DFT results

We ran r2SCAN+rVV10 on triclinic C₁₂H₈MnN₆O₅ (P1̄) and found that its shear modulus G is 15.2 GPa, its modulus of elasticity is 39.5 GPa, its Poisson coefficient is 0.30, its theoretical density is 1.96 g cm⁻³, its bulk modulus is 25.1 GPa and its AU is 3.2.
We ran r2SCAN meta-GGA on tetragonal Ir₃Ti₂Y (P4/mmm) and found that its shear modulus G is 84.2 GPa, its modulus of elasticity is 220 GPa, its Poisson coefficient is 0.31, its theoretical density is 12.8 g cm⁻³, its bulk modulus is 189 GPa and its AU is 0.16.
We ran r2SCAN+rVV10 on 2H-niobium(IV) telluride (P6₃/mmc) and found that its shear modulus G is 21.7 GPa, its modulus of elasticity is 53.4 GPa, its Poisson coefficient is 0.23, its theoretical density is 7.02 g cm⁻³, its bulk modulus is 26.6 GPa and its AU is 2.1. When NbTe2 (hexagonal) is measured, the density is 7.62 g/cm³.
When tetragonal CoHf₂ (I4/mcm) is calculated with r2SCAN meta-GGA, the shear modulus G is 41.0 GPa, the modulus of elasticity is 111 GPa, the Poisson coefficient is 0.36, the theoretical density is 12.8 g cm⁻³, the bulk modulus is 130 GPa and the AU is 1.6.